Compound	System	Theory	Result
monolayer of MoS2, then modified (S replaced by O: 2.9 per nm²)	recoil ejection of MoO from the surface, kick along the outward normal to the group MoO as a whole with ligands that it shared with its neighbours, which has 4 Mo-S, 1 Mo-O and 2 O-Mo bonds to the surface and whose Mo lies 1.66 Å below the highest atom, 1.40 nm² cell at 0 K, one trajectory after a recoil of 19.29 eV	r²SCAN molecular dynamics	Δr_max of the slab atoms as the ejected MoO2 comes clear 3.68 angstrom
Si0.5Ge0.5(100)-(2×1), with one H on each dimer atom, then modified (added HCl: 1.6 per nm²)	recoil ejection of SiH2 from the surface, kick along the outward normal to the group SiH2 as a whole, which has 1 Si-Si and 1 Si-Ge bonds to the surface and whose Si lies 1.87 Å below the highest atom, 1.22 nm² cell at 0 K, one trajectory after a recoil of 5.673 eV	r²SCAN molecular dynamics	Δr_max of the slab atoms as the ejected SiH2 comes clear 0.63 angstrom
α-cristobalite SiO2(101) with 4.9 single silanols per nm², then modified (added HCl: 3.7 per nm²)	recoil ejection of HCl from the surface, kick along the outward normal to the group HCl as a whole, which has no covalent bonds to the surface and whose Cl is outermost, 1.63 nm² cell at 0 K, one trajectory after a recoil of 0.7592 eV	r²SCAN molecular dynamics	Δr_max of the slab atoms as the ejected HCl comes clear 0.78 angstrom